DFT results

Q: What does LDA on r²SCAN+rVV10 geometries give for a polar o-phase (Pca21) ZrO2 (110) film with 8 layers of metal ions and vacuum on both sides (polar axis c, at -3% biaxial strain, bare) (remark: not checked against measurements; it may have no barrier to the lower form; only metastable)?
A: The surface energy (mean of both faces, relative to the equally strained crystal) is 1.9 J m-2, the energy with respect to strain-free monoclinic bulk (P21/c) is 595.1 meV per cation and the abs. face-to-face vacuum-level offset is 0.80 eV.

Q: What does HSE06-D3(BJ)//r²SCAN+rVV10 give for the reaction O-Hf(NEtMe)3* → O-Hf(NEtMe)(NMeCHMe)* + HNEtMe (hydrogen transfer between ligands; following O-H* + Hf(NEtMe)4 → O-Hf(NEtMe)3* + HNEtMe; the grafted Hf is bonded to one O and one OH of the surface) on α-cristobalite SiO2(101) with 4.9 single silanols per nm² (1.63 nm² cell) (remark: not checked against measurements; other bonds change too)?
A: The reverse reaction barrier relative to the adsorbed product state is 0.82 eV and the overall energy barrier including desorption (largest rise from any state to a later one) is 1.84 eV.

Q: What does r²SCAN give for one N atom replacing one O atom in amorphous In-Ga oxide (In:Ga atomic ratio 2:1) (at an O site originally bonded to Ga at 1.90 Å, In at 2.14 Å, In at 2.20 Å, In at 2.43 Å, Fermi level at the conduction band minimum, against ½N2 and ½O2) (remark: a learned potential made the glass; not checked against measurements, and a related check on crystals missed; one site in one model)?
A: The formation energy at charge +1 is 5.29 eV and the formation energy at charge -1 is 4.48 eV.

Task: estimate the B2GP-PLYP-D3(BJ)//ωB97X-D3(BJ) result for the gas-phase dissociative ionization e⁻ + Ni(CO)(CNMe) → Ni(CO)⁺ + CNMe + 2 e⁻ (CNMe: methyl isocyanide) (remark: not checked against measurements).
Answer: thermochemical reaction threshold ΔE(0 K) 10.94 eV

Q: What does HISS give for the V_O-2H complex in a-InZnO with In:Zn = 1:1 (remark: a learned potential made the glass; not checked against measurements; a larger cell would probably lower r2SCAN's barrier at most sites)?
A: The site-to-site spread (1σ) in the lowest elementary-step reaction barrier from two metal-coordinated H to H2 at charge 0 is 0.13 eV and the between-site standard deviation of the minimum single-jump migration energy Em for going from two H on metal atoms to one on metal and one in an OH group at charge 0 is 0.72 eV.

Task: estimate the PBE0-D3(BJ)/SMD//B3LYP-D4 with no outer waters result for the reaction [Ru(H2O)6]²⁺ + C2H2N3⁻ ⇌ [Ru(C2H2N3)(H2O)5]⁺ + H2O in aqueous solution (ligand, in any protonation state: 1,2,4-triazole) (remark: the same calculation in ωB97M-V/SMD missed its lab check; the method's mean absolute error on like measurements is 8.8 log units).
Answer: log10 K_assoc at T = 25 °C 18.3

Task: estimate the CCSD(T)//ωB97X-D3(BJ) result for gaseous RhF (name: rhodium monofluoride) (remark: not checked against measurements).
Answer: vertical ionisation energy (VIE) 9.23 eV, adiabatic IP 9.11 eV and EA (vertical) 1.24 eV

Q: What does r²SCAN give for an O atom (bonded to 1 In, 1 Ga and 1 Zn at 1.83 to 2.17 Å) in underdense amorphous InGaZnO4 of density 4.75 g/cm³ (defect-free, quenched sample 7) (remark: such values missed their lab check; a learned potential made the glass)?
A: The ¹⁷O quadrupolar coupling constant C_Q is 3.62 MHz and the EFG asymmetry parameter η is 0.84.